DFT results

Calculations on MoCu₃Al₂ [P4/mmm, No. 123] with DFT (PBEsol) yield a bulk modulus B0 of 165 GPa.

Calculations on LaAg₄Zn [Cmmm, No. 65] with hybrid DFT (HSE06) yield a bulk modulus B0 of 74 GPa.

With DFT (PBEsol), we obtain for Sc₂SSe₂ [Immm, No. 71] a bulk modulus B0 of 54 GPa.

Calculations on KLaO2 [P63/mmc] with DFT (PBEsol) yield a bulk modulus B0 of 71 GPa.